DFT results

r2SCAN+rVV10 run on NbSeBr (R3m) finished: net moment = 0.0 μB per atom
r²SCAN run on BiReO4 (Cmcm) finished: net moment = 0.0 μB per atom
PBE0 run on Ba3SrTa2O9 (P63/m) finished: net moment = 0.0 μB per atom
r²SCAN run on LiSb (P4/mmm) finished: net moment = 0.0 μB per atom
optB86b-vdW run on Y2PBr2 (P-3m1) finished: net moment = 0.0 μB per atom
r²SCAN run on LiBiF4 (P21/c) finished: net moment = 0.0 μB per atom
r²SCAN run on TaH2 (R3m) finished: net moment = 0.0 μB per atom
r2SCAN+rVV10 run on BiAlTe (R-3m) finished: net moment = 0.0 μB per atom
rev-vdW-DF2 run on WB2Se2S2 (P-6m2) finished: net moment = 0.0 μB per atom
GGA-PBEsol run on Rh3BeH (P4/mmm) finished: net moment = 0.0 μB per atom
GGA-PBEsol run on AcPt3 (Pm-3m) finished: net moment = 0.0 μB per atom
GGA-PBEsol run on K2Dy3O(BO3)3 (Cm) (remark: 4f moments left out) finished: net moment = 0.0 μB per atom